{"formula": "SiMo4Ge7", "sg": "Pm", "case": "+1% biaxial strain in the (001) plane, other dimensions held", "xc": "DFT (r2SCAN)", "average DOS within approximately ±0.4 eV of the Fermi level [states/eV per atom]": 0.122, "strain energy [meV atom⁻¹]": 3.868, "average in-plane normal stress (+ tensile, − compressive) [GPa]": 3.929}
{"formula": "KTlBr2", "sg": "P-3m1", "xc": "DFT (PBE)", "mean atomic volume [Å³/atom]": 38.4}
{"formula": "CaCdZnS3", "sg": "P3m1", "xc": "PBEsol+D3", "minimum optical phonon frequency ω_min at the Γ point (imaginary modes negative) [cm⁻¹]": 12.15}
{"formula": "BaSrFeH6", "sg": "F-43m", "xc": "DFT (PBEsol)", "mean atomic volume [Å³/atom]": 12.2}
{"formula": "ordered Hg0.5Cd0.5Se0.5Te0.5", "sg": "P3m1", "xc": "PBE0", "calculated E_gap [eV]": 1.13}
{"formula": "lanthanum lutetium oxide", "sg": "P3m1", "case": "(0001) plane strained biaxially by -2%", "xc": "DFT (PBEsol)", "minimum optical phonon frequency ω_min at the Γ point (imaginary modes negative) [cm⁻¹]": 98.59, "relative permittivity εr (electronic contribution, averaged over directions)": 4.777, "mean long-wavelength refractive index": 2.186, "ne − no": -0.047}
{"formula": "AlNbO4", "sg": "P-4m2", "case": "at 10 GPa", "xc": "DFT (PBE)", "remark": "doubtful", "hole effective mass mh* harmonically averaged over directions [mₑ]": 1.068}
{"formula": "tetragonal rutile tin dioxide", "case": "(001) in-plane biaxial strain of +2%, no out-of-plane cell relaxation", "xc": "MACE-MPA-0 (machine-learned potential)", "strain energy [meV atom⁻¹]": 10.47, "average in-plane normal stress (+ tensile, − compressive) [GPa]": 6.337}
{"formula": "double perovskite La2CoRuO6", "xc": "PBE+U", "maximum local spin moment [μB]": 2.630}
{"formula": "h-BN", "sg": "P63/mmc", "case": "-2% biaxial strain in the (0001) plane", "xc": "rev-vdW-DF2", "out-of-plane strain normal to (0001) [%]": -0.355}
{"formula": "Ti2GeSi3", "sg": "P2/c", "xc": "DFT (PBEsol)", "mean atomic volume [Å³/atom]": 14.2}
{"formula": "WS2", "sg": "P63/mmc", "case": "+1% biaxial strain in the (0001) plane", "xc": "GFN1-xTB (tight binding)", "strain energy [meV atom⁻¹]": 2.479, "average in-plane normal stress (+ tensile, − compressive) [GPa]": 2.294}
{"formula": "CoTi", "sg": "Pm-3m", "xc": "DFT (PBE)", "mean atomic volume [Å³/atom]": 13.3}
{"formula": "Ti2PtPdSi2", "sg": "Pmn21", "xc": "r²SCAN+rVV10", "calculated E_gap [eV]": 0.00}
{"formula": "ordered In0.2Ga0.8As", "sg": "Imm2", "xc": "AM05", "mean atomic volume [Å³/atom]": 24.4}
{"formula": "Er2NiAl6Si4", "sg": "R-3m", "xc": "DFT (PBE)", "mean atomic volume [Å³/atom]": 18.8}